1. Ga3BAs4 [P1], Te substituting for B, 1 in 4: r2SCAN+D4 (remark: doubtful: it includes the strain energy of another functional's geometry) substitution energy 1.2 eV
2. rhombohedral BaBiO3 [R-3], As incorporated on the O sublattice (As_O), 1 out of 18: r2SCAN+D3(BJ) (remark: doubtful: it includes the strain energy of another functional's geometry) substitution energy 2.3 eV
3. IrBi3O7 [Cmcm], S incorporated on the Bi sublattice (S_Bi) (4-fold site), 1 out of 12: GGA-PBEsol (remark: doubtful: the cell's symmetry or starting geometry may have kept it from a lower structure) substitution energy 3.6 eV
4. CaC2-type YC2, B incorporated on the C sublattice (B_C), 1 out of 16: PET-MAD-S 1.6 (machine-learned potential) substitution energy 0.6 eV
5. Ta2MoMn [P4/mmm], vanadium incorporated on the Ta sublattice, 1 out of 16: SevenNet-l3i5 (machine-learned potential) substitution energy 0.3 eV
6. RbTlI2 [R3m], Pb incorporated on the Tl sublattice (Pb_Tl), 1 out of 7: DFT-LDA (remark: doubtful: it includes the strain energy of another functional's geometry) substitution energy 1.7 eV
7. SnSi2N4 [Pm], Ga incorporated on the Si sublattice (Ga_Si) (site 3 of 4), 1 out of 8: GGA-PBEsol substitution energy 3.7 eV
8. In4Ga3As3Sb4 [P1], Se incorporated on the As sublattice (Se_As) (next to 4 In), 1 out of 6: r2SCAN meta-GGA (remark: doubtful) substitution energy -0.1 eV
9. Sr3Mg2Cu2As4 [P-3m1], Sc incorporated on the Mg sublattice (Sc_Mg), 1 out of 8: vdW-DF3-opt2 (remark: doubtful: it includes the strain energy of another functional's geometry) substitution energy -0.1 eV
10. TiMoSi [Pnma], Re substituting for Mo, 1 in 8: r2SCAN+D3(BJ)-ATM+SOC (remark: doubtful: it includes the strain energy of another functional's geometry) substitution energy 0.0 eV
11. LaIr2SnSb [Cmme], Ga incorporated on the Sn sublattice (Ga_Sn), 1 out of 6: optB88-vdW (remark: doubtful: it includes the strain energy of another functional's geometry) substitution energy -0.6 eV
12. cubic KTaO3, Sn incorporated on the Ta sublattice (Sn_Ta), 1 out of 8: r2SCAN+D3(BJ) (remark: doubtful: it includes the strain energy of another functional's geometry) substitution energy 6.8 eV
13. Zr2IrP [P-1], Nb incorporated on the Zr sublattice (Nb_Zr) (next to 3 Ir and 4 P), 1 out of 16: r2SCAN+SOC (remark: doubtful: it includes the strain energy of another functional's geometry) substitution energy 1.0 eV
14. beta-MoGe2 [I4/mmm], W incorporated on the Ge sublattice (W_Ge), 1 out of 18: GGA-PBEsol substitution energy 2.7 eV
15. RuIrCo [I4mm], Au incorporated on the Ru sublattice (Au_Ru), 1 out of 9: GGA-PBEsol substitution energy 0.8 eV
16. La2Ir5B4 [Fmmm], Ag incorporated on the Ir sublattice (Ag_Ir) (site 2 of 3), 1 out of 15: optB88-vdW (remark: doubtful: it includes the strain energy of another functional's geometry) substitution energy 2.6 eV